First-principles data

crystal  symmetry  case  method  remark  result
clean m-ZrO2(-111)  -  C atom (bonded to 2 O, and to O and Zr of the surface) of intact adsorbed CO2, 0.75 nm⁻² coverage  r²SCAN+rVV10  -  d(C–O) 1.27 Å; length of the C-O bond to the substrate 1.33 Å; length of the C-Zr bond to the substrate 2.54 Å; z − z(top heavy atom of the adsorbate-free surface) 0.7 Å
amorphous In-Ga-O with In:Ga = 1:2  -  O atom (bonded to 1 In and 3 Ga; 3.97 Å from the defect) at interstitial H (charge +1; as a hydroxyl; nearest metals Ga at 2.3 Å, Ga at 2.4 Å, In at 2.5 Å, Ga at 3.0 Å and In at 3.0 Å)  r²SCAN  not checked against measurements; a learned potential made the glass; without the cell's charged background, about 0.2 eV higher per unit of positive charge; with the core hole its sign may differ  initial-state ΔBE(O 1s) vs. the O mean in the defect-free film 0.17 eV; defect-induced initial-state shift in the O 1s binding energy of the same atom 0.11 eV
H_i defect in amorphous In-Sn-Zn oxide, cation ratio In:Sn:Zn = 4:1:1  -  150-atom cell, configuration 4, Fermi energy at the conduction band edge, ½H2 reference  HSE06 (relaxed in HSE06)  a learned potential made the glass; not checked against measurements  site-minimum formation energy, charge +1 -1.39 eV; minimum formation energy across sites in the -1 charge state, excluding non-hydride configurations at -1 1.29 eV
Os  P63/mmc  Y migration by the vacancy mechanism, on Os's site, paired with a vacancy of Os  RPBE on r²SCAN geometries  the same calculation in r2SCAN missed its lab check on differences between solutes  activation energy for diffusion including vacancy formation, thermal equilibrium vacancies 5.04 eV; Q at fixed vacancy concentration 1.97 eV
mono-F-terminated Si(100)-(2×1) (one F bonded to each dimer atom)  -  etch step (*Si)2(*SiF)SiF + F(g) → (*Si)2SiF2 + *SiF (F• breaking the Si-Si dimer bond; doped with P; P in place of a subsurface Si, two bonds from the site), A = 1.18 nm² per surface cell  r²SCAN+rVV10  the saddle is that of a neighbour's later inversion, not of the attack  r(Si-F) at the TS, bond formed 1.59 Å; Si-Si interatomic distance at the saddle point, a bond the reaction breaks 3.78 Å; lower bound on the magnitude of the transition-state imaginary frequency 160 cm^-1
the reaction SiH3Cl* → SiH2Cl* + H* on Si-terminated C54-TiSi2(111) precovered with 3.7 N(CH3)2 per nm²  -  1.36 nm² cell  harmonic transition-state theory on optB88-vdW//rev-vdW-DF2  the same calculation in rev-vdW-DF2 missed its lab check on clean surfaces' barriers; any barrier to entering the layer is left out; no saddle, as the path falls straight to the products  log10 of the reactive sticking probability at 300 °C, assuming no blocking by the layer -2.8
ordered Hf0.5Zr0.5O2  Pc  complex of a substitutional Sc impurity at the Hf site and H at an interstitial site, polar orthorhombic phase, Hf and Zr in alternate (001) planes, charge 0, atom: O with 1 H at 0.97 Å, 1 Sc at 2.17 Å, 1 Hf at 2.24 Å and 1 Zr at 2.31 Å, 1.0 Å from the defect  PBEsol ΔSCF on r²SCAN geometries  such values missed their lab check  O 1s binding energy shift with respect to the corresponding site in the pristine bulk 1.93 eV; O 1s XPS chemical shift vs. the mean of all oxygen sites in the defect-free crystal 1.70 eV
Ru  P63/mmc  decohesion at a (0001) layer of zirconium atoms substituting for ruthenium, Zr coverage 3.95 atoms nm⁻² or 1 per 4 primitive 1×1 cells, no net cell charge, cleavage through a 2.13 Å interlayer gap  r²SCAN  this method missed its lab check  change in relaxed work of separation per Zr atom (bulk-to-surface segregation energy, negative if embrittling) -0.97 eV; relative change in relaxed cleavage energy compared with the pristine crystal -10.7 %
a-InGaZnO4 obtained at a quenching rate of 3 K ps⁻¹  -  O atom (bonded to 1 In, 2 Ga and 1 Zn; 3.27 Å from the defect) at an O vacancy holding one H (charge -1; as H on metal; the missing O was bonded to 1 In, 1 Ga and 2 Zn; nearest metals Zn at 1.3 Å, Ga at 1.9 Å, Zn at 1.9 Å, In at 2.6 Å and Ga at 3.2 Å)  LAK on r²SCAN geometries  such values missed their lab check; a learned potential made the glass; it may ionize in a larger cell; metals trap two of the electrons, and in HSE06 such forms are almost never as stable as charge +1  ¹⁷O C_Q -1.68 MHz
reaction SiH4* + Cl* → SiH3* + HCl* on Si-terminated MnP-type RhSi(011) (axes b < a < c) precovered with 8.8 Cl per nm²  -  lateral cell area: 1.58 nm²  r²SCAN+rVV10//rev-vdW-DF2  not checked against measurements  ΔE of reaction with adsorbates at infinite separation -0.60 eV
ZnO  P63mc  wurtzite-type, equal biaxial tensile strain parallel to (10-10), out-of-plane lattice parameter optimized  r²SCAN  -  strain energy Es at biaxial strain ε = 0.8% 1.0 meV/atom; strain energy Es at biaxial strain ε = 2% 5.8 meV/atom; strain energy Es at biaxial strain ε = 4% 23.1 meV/atom; strain energy Es at biaxial strain ε = 6% 51.9 meV/atom; strain energy Es at biaxial strain ε = 8% 91.7 meV/atom; strain energy Es at biaxial strain ε = 10% 141.4 meV/atom
wurtzite AlN  P63mc  complex of a substitutional Si impurity at the Al site and a vacant Al site, charge -1, spin 1/2, about C1 symmetry, nucleus: N with 4 Al at 1.88 to 1.90 Å, 2.9 Å from the atom with the most spin  r²SCAN on HSE06 geometries  -  e²Qq/h (¹⁴N) -0.06 MHz; atomic spin population (Voronoi partitioning) 0.033 electrons
monoclinic HfO2  -  substitutional Br impurity at the O site, charge -1, on the O site with 3 Hf at 2.04 to 2.14 Å, atom: Br with 4 Hf at 2.49 to 3.09 Å and 10 O at 2.60 to 3.20 Å, part of the defect  PBEsol ΔSCF on r²SCAN geometries  such values missed their lab check, which had only other elements  ΔEB(Br 3d) relative to Br_O (q = +1) -0.56 eV
a 4-layer stack of GaSe in AbbA CaaC AccA CaaC stacking  -  sites lettered from the bottom, anions in capitals  LDA  not checked against measurements  valence band edge referenced to the upper vacuum level -5.343 eV; EC − E_vac,top -4.129 eV
SiH2I2* → SiHI2* + H* on Co-precovered, Si-terminated CoSi2(111) (5.4 Co/nm²)  -  lateral cell area: 1.12 nm²  harmonic transition-state theory on r²SCAN+rVV10//rev-vdW-DF2  the same calculation in rev-vdW-DF2 missed its lab check on clean surfaces' barriers; may include the slab's own magnetism; an adsorbed state may be short-lived; it may split as it lands; no saddle was found on the path  decadic logarithm of the forward rate coefficient in s⁻¹ at 200 °C 12.7; decadic logarithm of the forward rate coefficient in s⁻¹ at 300 °C 13.0; decadic logarithm of the forward rate coefficient in s⁻¹ at 400 °C 13.1
H-elimination step cyclo[CH2CH2CH2CH2CH2CH2CH2CH2]* → cyclo[CH2CH2CH2CH2CH2CH2CH2CH]* + H* on an Pt(111) slab  -  -  harmonic transition-state theory on RPBE//rev-vdW-DF2  the reactant is unbound in this method, so this means little  decadic logarithm of the forward rate coefficient in s⁻¹ at 200 °C 3.4; decadic logarithm of the forward rate coefficient in s⁻¹ at 300 °C 5.0; decadic logarithm of the forward rate coefficient in s⁻¹ at 400 °C 6.2
reaction MoH2(EtCp)2* + O* → MoH2(EtCp)* + cyclo[C(CH2CH3)(O)CHCHCHCH]* on Mo(110) precovered with 9.1 O per nm²  -  lateral cell area: 1.75 nm²  harmonic transition-state theory on rev-vdW-DF2  this method missed its lab check on clean surfaces' barriers; an adsorbate's ring lies on the surface, and has nearly left its metal; the barrier may be too low, as DFT didn't follow the whole path; DFT didn't follow the whole path; may be too fast, as any rise to the separated fragments isn't counted  log10(kf/s⁻¹) at 200 °C, per site at unit coverages -8.4; log10(kf/s⁻¹) at 300 °C, per site at unit coverages -4.9; log10(kf/s⁻¹) at 400 °C, per site at unit coverages -2.4
zinc blende ZnS  -  C at an interstitial site  HSE06  -  d_min(C–S), q = +3 1.74 Å; d_min(C–S), q = +2 1.70 Å; d_min(C–S), q = +1 1.59 Å; d_min(C–S), q = 0 1.65 Å; d_min(C–S), q = -1 1.71 Å; d_min(C–S), q = -2 1.77 Å
β-Si3N4(0001) with 6.0 NH2 and 6.0 NH per nm²  -  band of the N-H stretch of hydrogen-bonded NH2 bonded to Si (the higher in wavenumber of 2 such; one mode per cell) at the reacting site after the step N-HfCl(NH2)2* + NH3 → N-Hf(NH2)3* + HCl (earlier: HfCl4 binds at N-H and loses Cl as HCl, then NH3 replaces the grafted group's Cl with NH2, releasing HCl (twice)), 1.5 nm² cell  GGA-PBEsol  not checked against measurements; the product may have lower forms  IR band intensity per simulation cell (electric field along the surface normal) 64 km/mol
α-cristobalite SiO2(101) with 4.9 single silanols per nm²  -  reaction O-SiH2(SiH3)* + O3 → O-SiH(SiH3)(OOOH)* (oxidant's insertion; following O-H* + Si3H8 → O-SiH2(SiH3)* + SiH4; the grafted Si is bonded to one O of the surface), 1.63 nm² cell  r²SCAN+rVV10  -  transition-state interatomic distance of the Si–O bond made in the reaction 3.38 Å; transition-state interatomic distance of the H–O bond made in the reaction 1.42 Å; d(Si–H) at the TS (bond cleaved) 1.61 Å; lower bound on the TS imaginary frequency 531 cm^-1
perovskite CaTiO3 with 6 Hf for Ti in 8 formula units  -  one quasi-random cell, stress-free, space group P1, pseudocubic axes a ≤ b ≤ c  LDA  the same calculation in r2SCAN+rVV10 missed its lab check; the cell is polar, so this may be a frozen ferroelectric's response  fraction of the b-axis ionic permittivity due to the soft mode 0.18
Zn2SnO4 (P4122) with Mo on 6.25% of the Sn sites (7.7×10²⁰ cm⁻³)  -  periodic array of neutral dopants, at the undoped r2SCAN lattice, no spin-orbit coupling  LAK on r²SCAN geometries  not checked against measurements  calculated band centre of the majority-spin Mo d impurity band in the band gap above the VBM 1.65 eV; calculated minimum energy of the spin-majority Mo d level in the band gap, measured from the valence band maximum 1.56 eV; calculated E_top(Mo d, majority spin, in gap) − E_VBM 1.74 eV; occupancy of the majority-spin Mo d-like gap state 100 %; Mo-projected weight of the spin-majority Mo d gap state 72 %
Ta substituting for W at the (211) twin boundary in C11b WSi2  -  substituting on the most compressed W site, one solute atom per 0.85 nm²  r²SCAN  not checked against measurements  segregation energy E_seg (zero: solute substituting in bulk WSi2, negative: bound) 0.04 eV
In-doped polar orthorhombic ZrO2 (Pca2₁) with In on 6.25% of cation sites and charge-compensating vacancies on 1.56% of O sites  -  (111) film, -2% biaxial strain, Zr30In2O63 SQS cell, homogeneous polarization switching via the tetragonal phase  r²SCAN+rVV10  -  average displacement of the anions with respect to the cations 0.558 Å; average effective charge carried by an anion during switching -1.98 e